Simulation summary

r2SCAN+U predicts that CaV5O7 [P21] has a shear modulus of 88 GPa and a Young's modulus of 227 GPa. r2SCAN gives KLaSiSe4 [P21, #4] a shear modulus of 12 GPa and a Young's modulus of 30 GPa. r2SCAN predicts that ThAsTe [P4/nmm] has a shear modulus of 37 GPa and a Young's modulus of 95 GPa. r2SCAN gives TiGe2O6 [P42/mnm, #136] a shear modulus of 137 GPa and a Young's modulus of 347 GPa. r2SCAN predicts that CaCuAs2 [Pnma, #62] has a shear modulus of 28 GPa and a Young's modulus of 73 GPa. r2SCAN predicts that Ti4TaC4 [C2/m, #12] has a shear modulus of 165 GPa and a Young's modulus of 398 GPa. r2SCAN predicts that YRhGa [Pnma, #62] has a shear modulus of 29 GPa and a Young's modulus of 81 GPa. r2SCAN gives L21 ScCu2Ga a shear modulus of 46 GPa and a Young's modulus of 122 GPa. r2SCAN gives PbTbCuSe3 [Pnma, #62] a shear modulus of 26 GPa and a Young's modulus of 66 GPa. r2SCAN+U gives Sr3LaMnCrO8 [Amm2, #38] a shear modulus of 87 GPa and a Young's modulus of 219 GPa. r2SCAN+D4 predicts that HgHfS2 [R-3m, #166] has a shear modulus of 17 GPa and a Young's modulus of 43 GPa. r2SCAN+rVV10 gives Y4GaTe3 [P2/c, #13] a shear modulus of 37 GPa and a Young's modulus of 93 GPa. r2SCAN predicts that CdSn2As2 [I41/amd, #141] has a shear modulus of 20 GPa and a Young's modulus of 52 GPa. r2SCAN gives Sc2Hf2N3 [C2/m, #12] a shear modulus of 131 GPa and a Young's modulus of 320 GPa. r2SCAN+U gives Cu2NiO2 [C2/c] a shear modulus of 23 GPa and a Young's modulus of 64 GPa. r2SCAN predicts that Li4Ti2O5 [Cmmm] has a shear modulus of 96 GPa and a Young's modulus of 236 GPa. r2SCAN predicts that zinc-blende CdS [F-43m] has a shear modulus of 17 GPa and a Young's modulus of 47 GPa. Experimentally, CdS (P63mc) has a Young's modulus of 45 GPa. Experimentally, CdS (hexagonal, P63mc) has a shear modulus of 15 GPa (293 K, polycrystal average from single-crystal data). r2SCAN+rVV10 gives BaZn2O3 [Cmc21, #36] a shear modulus of 29 GPa and a Young's modulus of 81 GPa. r2SCAN predicts that Na2BaSnS4 [I-42m] has a shear modulus of 13 GPa and a Young's modulus of 34 GPa. r2SCAN predicts that SnSb2Te3 [P3m1] has a shear modulus of 18 GPa and a Young's modulus of 45 GPa. r2SCAN gives Y3Bi2Te [I4/mmm, #139] a shear modulus of 37 GPa and a Young's modulus of 91 GPa. r2SCAN gives Ca3Cu2Al7 [R-3m, #166] a shear modulus of 53 GPa and a Young's modulus of 128 GPa. r2SCAN+rVV10 predicts that LaZnPO [P4/nmm, #129] has a shear modulus of 48 GPa and a Young's modulus of 120 GPa. r2SCAN gives ScHfSb [I4/mmm, #139] a shear modulus of 45 GPa and a Young's modulus of 117 GPa.